First-principles data

crystal	symmetry	theory	result
InAu2La5	I4/mcm	r2SCAN	electrons per atom (filled shells, In 5s) 1.2; band centre from the Fermi level (filled shells, In 5s) -5.23 eV; electrons per atom (filled shells, In 5p) 2.3; band centre from the Fermi level (filled shells, In 5p) -1.17 eV
Y3AgN	Imma	r2SCAN	electrons per atom (filled shells, Y 4d) 1.9; band centre from the Fermi level (filled shells, Y 4d) -1.78 eV; electrons per atom (filled shells, Ag 4d) 9.7; band centre from the Fermi level (filled shells, Ag 4d) -4.97 eV; electrons per atom (filled shells, N 2p) 4.2; band centre from the Fermi level (filled shells, N 2p) -3.48 eV
Zn2Mg4La	Cmmm	r2SCAN	electrons per atom (filled shells, La 5d) 2.9; band centre from the Fermi level (filled shells, La 5d) -1.35 eV; electrons per atom (filled shells, La 4f) 0.1; band centre from the Fermi level (filled shells, La 4f) -1.01 eV; electrons per atom (filled shells, Zn 3d) 10; band centre from the Fermi level (filled shells, Zn 3d) -7.22 eV
CoGeAs	P21/c	r2SCAN	electrons per atom (filled shells, As 4s) 1.6; band centre from the Fermi level (filled shells, As 4s) -11.05 eV; electrons per atom (filled shells, As 4p) 3.4; band centre from the Fermi level (filled shells, As 4p) -3.65 eV
La6P2Te3S	C2/m	r2SCAN+rVV10	electrons per atom (filled shells, La 5d) 2.1; electrons per atom (filled shells, La 4f) 0.2; band centre from the Fermi level (filled shells, La 4f) -2.30 eV; electrons per atom (filled shells, P 3p) 3.7; band centre from the Fermi level (filled shells, P 3p) -2.69 eV; electrons per atom (filled shells, Te 5s) 1.6
Sn3Pt4ScSr2	P-4m2	r2SCAN	electrons per atom (filled shells, Sc 3d) 1.7; band centre from the Fermi level (filled shells, Sc 3d) -2.43 eV; electrons per atom (filled shells, Pt 5d) 9.2; band centre from the Fermi level (filled shells, Pt 5d) -3.41 eV; electrons per atom (filled shells, Sn 5s) 1.5; band centre from the Fermi level (filled shells, Sn 5s) -7.87 eV
PdCu2Ge	Fmmm	r2SCAN	electrons per atom (filled shells, Cu 3d) 9.8; band centre from the Fermi level (filled shells, Cu 3d) -3.12 eV; electrons per atom (filled shells, Pd 4d) 9.3; band centre from the Fermi level (filled shells, Pd 4d) -3.71 eV; electrons per atom (filled shells, Ge 4s) 1.5; band centre from the Fermi level (filled shells, Ge 4s) -9.26 eV
AuTlS	Pmma	r2SCAN+rVV10	electrons per atom (filled shells, Tl 6s) 1.9; band centre from the valence band top (filled shells, Tl 6s) -4.98 eV; electrons per atom (filled shells, Tl 6p) 1.1; electrons per atom (filled shells, Au 5d) 9.5; band centre from the valence band top (filled shells, Au 5d) -4.08 eV; electrons per atom (filled shells, S 3p) 4.6
InNb8	I4/mmm	r2SCAN	electrons per atom (filled shells, Nb 4d) 4.2; band centre from the Fermi level (filled shells, Nb 4d) -1.77 eV; electrons per atom (filled shells, In 5s) 1.0; band centre from the Fermi level (filled shells, In 5s) -6.43 eV; electrons per atom (filled shells, In 5p) 2.3; band centre from the Fermi level (filled shells, In 5p) -2.70 eV
BaAg3In3	Pmmn	r2SCAN	electrons per atom (filled shells, In 5p) 2.4; band centre from the Fermi level (filled shells, In 5p) -2.54 eV
RbCN5O3	P21/c	r2SCAN	electrons per atom (filled shells, O 2p) 4.4; band centre from the valence band top (filled shells, O 2p) -3.96 eV
Np2Cl8F	P-1	r2SCAN+rVV10	electrons per atom (filled shells, F 2p) 5.4; band centre from the valence band top (filled shells, F 2p) -5.10 eV
YRu4Si2	P42/mnm	r2SCAN	electrons per atom (filled shells, Y 4d) 2.2; band centre from the Fermi level (filled shells, Y 4d) -2.59 eV; electrons per atom (filled shells, Ru 4d) 7.3; band centre from the Fermi level (filled shells, Ru 4d) -2.91 eV; electrons per atom (filled shells, Si 3p) 2.7; band centre from the Fermi level (filled shells, Si 3p) -3.85 eV
KRbGeBr4	I4mm	r2SCAN+rVV10	electrons per atom (filled shells, Rb 4p) 6.0; band centre from the valence band top (filled shells, Rb 4p) -11.19 eV; electrons per atom (filled shells, K 3p) 6.0; band centre from the valence band top (filled shells, K 3p) -14.19 eV; electrons per atom (filled shells, Ge 4s) 1.9; band centre from the valence band top (filled shells, Ge 4s) -7.09 eV
Au2NdGe2	I4/mmm	r2SCAN	electrons per atom (filled shells, Nd 5d) 2.2; band centre from the Fermi level (filled shells, Nd 5d) -2.74 eV; electrons per atom (filled shells, Au 5d) 9.6; band centre from the Fermi level (filled shells, Au 5d) -5.36 eV; electrons per atom (filled shells, Ge 4s) 1.4; band centre from the Fermi level (filled shells, Ge 4s) -9.37 eV
ZnNb3Ta4	P4/mmm	r2SCAN	electrons per atom (filled shells, Ta 5d) 4.1; band centre from the Fermi level (filled shells, Ta 5d) -1.74 eV; electrons per atom (filled shells, Nb 4d) 4.3; band centre from the Fermi level (filled shells, Nb 4d) -1.75 eV; electrons per atom (filled shells, Zn 3d) 9.9; band centre from the Fermi level (filled shells, Zn 3d) -7.24 eV
Cr3Si-type SnMo3	-	r2SCAN	electrons per atom (filled shells, Mo 4d) 5.3; band centre from the Fermi level (filled shells, Mo 4d) -2.81 eV; electrons per atom (filled shells, Sn 5s) 1.2; band centre from the Fermi level (filled shells, Sn 5s) -9.24 eV; electrons per atom (filled shells, Sn 5p) 2.8; band centre from the Fermi level (filled shells, Sn 5p) -4.22 eV
Al2Cu2PdRhTi2	P-4m2	r2SCAN	electrons per atom (filled shells, Cu 3d) 9.7; band centre from the Fermi level (filled shells, Cu 3d) -3.49 eV; electrons per atom (filled shells, Al 3p) 2.7; band centre from the Fermi level (filled shells, Al 3p) -3.34 eV
LaAg4Sn	F-43m	r2SCAN	electrons per atom (filled shells, La 5d) 2.3; band centre from the Fermi level (filled shells, La 5d) -3.19 eV; electrons per atom (filled shells, La 4f) 0.2; band centre from the Fermi level (filled shells, La 4f) -2.17 eV; electrons per atom (filled shells, Ag 4d) 9.8; band centre from the Fermi level (filled shells, Ag 4d) -5.42 eV
Fr2Sb3	Fmmm	r2SCAN+rVV10	electrons per atom (filled shells, Sb 5s) 1.7; band centre from the valence band top (filled shells, Sb 5s) -9.08 eV; electrons per atom (filled shells, Sb 5p) 3.7; band centre from the valence band top (filled shells, Sb 5p) -2.26 eV
ordered Cs0.2K0.8Br	Immm	r2SCAN+rVV10	electrons per atom (filled shells, Cs 5p) 6.0; band centre from the valence band top (filled shells, Cs 5p) -6.14 eV; electrons per atom (filled shells, K 3p) 6.0; band centre from the valence band top (filled shells, K 3p) -11.55 eV; electrons per atom (filled shells, Br 4p) 5.8; band centre from the valence band top (filled shells, Br 4p) -0.47 eV
C8H6N4OS	P-1	r2SCAN+rVV10	electrons per atom (filled shells, C 2p) 2.7; band centre from the valence band top (filled shells, C 2p) -5.54 eV; electrons per atom (filled shells, H 1s) 0.7; band centre from the valence band top (filled shells, H 1s) -6.18 eV; electrons per atom (filled shells, O 2p) 4.8; band centre from the valence band top (filled shells, O 2p) -2.81 eV
CdAgLa	P-6m2	r2SCAN	electrons per atom (filled shells, Cd 4d) 9.9; band centre from the Fermi level (filled shells, Cd 4d) -9.02 eV
BiSr3I3	Pm-3m	r2SCAN+rVV10	electrons per atom (filled shells, Bi 6s) 1.8; band centre from the valence band top (filled shells, Bi 6s) -9.48 eV; electrons per atom (filled shells, Bi 6p) 5.1; band centre from the valence band top (filled shells, Bi 6p) -0.84 eV; electrons per atom (filled shells, I 5p) 5.7; band centre from the valence band top (filled shells, I 5p) -3.58 eV